Simulation summary

Formula	Symmetry	Theory	Result
La2Mn3ZnGe4	P-4m2	r²SCAN	magnetization M 0.00 μB per atom
rhombohedral LiZnIn3Bi4(01-12)	R3m	r2SCAN+rVV10	surface formation energy 0.48 J/m²
orthorhombic VSiF7	Immm	r2SCAN+U+rVV10	atomic volume 15.3 Å³ per atom
orthorhombic Co4Ni4Pd	Cmcm	r2SCAN+DMFT at 600 K with a fixed double counting, paramagnetic	band gap of the paramagnetic state from DMFT 0.0 eV; largest single-axis instantaneous local moment from dynamical mean-field theory 1.64 μ_B; largest long-lived local moment along one axis in paramagnetic DMFT 0.95 μ_B